* YCu8 (#166): DFT-r2SCAN G 43 GPa, Young's modulus of elasticity 116 GPa
* W2TeS3 (P63/mmc): r²SCAN+rVV10 G 36 GPa, Young's modulus of elasticity 88 GPa
* LiNi4CrO6 (#12): r²SCAN+U+rVV10 G 109 GPa, Young's modulus of elasticity 277 GPa
* Hf3As2 (Pnma): DFT-r2SCAN G 73 GPa, Young's modulus of elasticity 187 GPa
* Ca2TiO4 (#61): DFT-r2SCAN G 68 GPa, Young's modulus of elasticity 177 GPa
* CsZnScSe2S (#63): DFT-r2SCAN G 21 GPa, Young's modulus of elasticity 52 GPa
* Ca2Zn2ThSi3O12 (#142): DFT-r2SCAN G 72 GPa, Young's modulus of elasticity 187 GPa
* LaOs2B2 (#180): r²SCAN+rVV10 G 40 GPa, Young's modulus of elasticity 112 GPa
* HfZr3N2 (#164): DFT-r2SCAN G 80 GPa, Young's modulus of elasticity 206 GPa
* LiNb12C9O6 (#12): DFT-r2SCAN G 79.1 GPa, Young's modulus of elasticity 198 GPa
* La17ScZn17GeSi18 (#25): DFT (LDA) G 64 GPa, Young's modulus of elasticity 154 GPa
* Rh2ZnIn (#225): r²SCAN+rVV10 G 80 GPa, Young's modulus of elasticity 209 GPa
* CaPd3Ti4O12 (#204): DFT-r2SCAN G 107 GPa, Young's modulus of elasticity 279 GPa
* ScZrMnAl3 (#164): DFT-r2SCAN G 84 GPa, Young's modulus of elasticity 198 GPa
* Hf2MnIr (#225): DFT-r2SCAN G 103 GPa, Young's modulus of elasticity 263 GPa
* Zr3Al2Ge (#63): DFT-r2SCAN G 68 GPa, Young's modulus of elasticity 171 GPa
* Li4Sc3Zr7Ir8Cu3Sn6Sb4 (#3): DFT-r2SCAN G 68 GPa, Young's modulus of elasticity 174 GPa
* LiAgAu2Ti2O6 (#12): DFT-r2SCAN G 44 GPa, Young's modulus of elasticity 117 GPa
* Ag21Hg3Si7BO32 (#146): DFT-r2SCAN G 22 GPa, Young's modulus of elasticity 61 GPa
* Co3NiSi4 (#1): DFT-r2SCAN G 103 GPa, Young's modulus of elasticity 268 GPa
* KSc8Ta4C8Cl8 (#166): DFT-r2SCAN G 36 GPa, Young's modulus of elasticity 89 GPa
* Sr3PtHf2O9 (#14): DFT-r2SCAN G 89 GPa, Young's modulus of elasticity 227 GPa
* Pt6InGa5 (#189): DFT-r2SCAN G 41 GPa, Young's modulus of elasticity 113 GPa
* BeAl2SiN4 (#82): DFT-r2SCAN G 152 GPa, Young's modulus of elasticity 372 GPa
* TiO2 (I4/mmm): DFT-r2SCAN G 62 GPa, Young's modulus of elasticity 168 GPa; vs measured: TiO2 (rutile, P42/mnm): Young's modulus = 283 GPa (ceramic); TiO2 (tetragonal): shear modulus = 113 GPa (polycrystal, 293 K)
* CsHf2Te3 (#187): DFT-r2SCAN G 18 GPa, Young's modulus of elasticity 46 GPa
* Be3WN4 (#31): DFT-r2SCAN G 116 GPa, Young's modulus of elasticity 290 GPa
* AlZr3GeSiSe3 (#6): DFT-r2SCAN G 78 GPa, Young's modulus of elasticity 189 GPa
* Ba2Pd3 (#64): DFT-r2SCAN G 18 GPa, Young's modulus of elasticity 49 GPa
* Ac2NTe (#129): DFT-r2SCAN G 23 GPa, Young's modulus of elasticity 62 GPa
* PtTl (#191): r²SCAN+rVV10 G 43 GPa, Young's modulus of elasticity 115 GPa
* GaGeAsO6 (P312): r²SCAN+rVV10 G 122 GPa, Young's modulus of elasticity 309 GPa